First-principles data

When the reaction Ru(acac)3* → Ru(acac)2* + acac* on Ru(0001) precovered with 0.6 acac per nm² (1.59 nm² cell, acac: acetylacetonate) is calculated with rev-vdW-DF2 (remark: this method missed its lab check on clean surfaces' barriers; the barrier may be too high, as the path starts above the reactants' lowest state; DFT didn't follow the whole path; the clean surface's value is doubtful), the transition-state destabilisation relative to the clean surface, both energies referenced to the gas (positive = less stable) is 0.84 eV.

We ran optB88-vdW//rev-vdW-DF2 on HCOOH(ads) → CHOH(ads) + O(ads) on Mo(110) at a PhEt precoverage of 1.7 nm⁻² (1.75 nm² cell, PhEt: ethylbenzene) (remark: the same calculation in rev-vdW-DF2 missed its lab check on clean surfaces' barriers; the search may have missed a lower arrangement of the layer; the clean surface's cell may differ in width) and found that its transition-state destabilisation relative to the clean surface, both energies referenced to the gas (positive = less stable) is 0.12 eV.